Computed values

According to rSCAN, elpasolite Cs2NaYBr6 [Fm-3m] (+1.6% biaxial strain in the (001) plane) (remark: doubtful) has a harmonic mean of the directional hole effective masses of 1.439 m_0. At the PET-OMat-S (machine-learned potential) level, AlPtCoTi [F-43m, cubic] shows a Voigt–Reuss–Hill shear modulus of 67.45 GPa, a Hill Young's modulus EH of 179.0 GPa, an elastic tensor component C11 of 224.1 GPa, an elastic tensor component C12 of 146.1 GPa, an elastic tensor component C44 of 97.27 GPa and a Poisson's ratio from the Hill-averaged bulk and shear moduli of 0.327.